Al2 Ga2 S1 Se5 (Cm) | DFT-PBEsol | CBM effective mass: 0.19 m₀
LiBiCl4 (C2/m) | LDA (VWN) | CBM effective mass: 0.71 m₀
1T-hafnium(IV) selenide, atomically thin sheet, 1 layer | PBE+D3(BJ) | CBM effective mass: 0.31 m₀
In3Ga2P2As3 (R3m) | DFT (r2SCAN) | CBM effective mass: 0.04 m₀
WMoO6 (Pm) | rVV10 (remark: doubtful) | CBM effective mass: 0.85 m₀
3R-moly disulfide, atomically thin sheet, 3 layers | DFT (LDA) | CBM effective mass: 0.73 m₀
Mo1 Se1 Te1 (P6_3mc) | PBE+D3(BJ) | CBM effective mass: 0.49 m₀
3R-WS2 (R3m), sheet, 3 layers | PBE+rVV10L (remark: doubtful) | CBM effective mass: 0.30 m₀
O6 Sr2 Te1 Zn1 (Fm-3m) | DFT-PBEsol | CBM effective mass: 0.24 m₀
Ge3 S1 Se1 Te1 (Cm) | DFT (LDA) | CBM effective mass: 0.22 m₀
Ba2 S3 Se1 (P1) | DFT-PBE (remark: doubtful) | CBM effective mass: 0.30 m₀
Mo1 O9 W2 (P-3m1) | DFT-PBEsol (remark: doubtful: the gap is so narrow that the bands may be inverted) | CBM effective mass: 0.22 m₀
Br12 Cs1 Pb4 Tl3 (Pm) | DFT-PBE | CBM effective mass: 0.47 m₀
Cl6 Mg2 Zn1 (C2/m), atomically thin sheet, 1 layer | PBE+D3(BJ) | CBM effective mass: 0.67 m₀
Ge1 Hf2 O6 (C2) | DFT-PBEsol | CBM effective mass: 0.57 m₀
B1 Ga1 P2 (Pmc2_1) | DFT (r2SCAN) | CBM effective mass: 0.31 m₀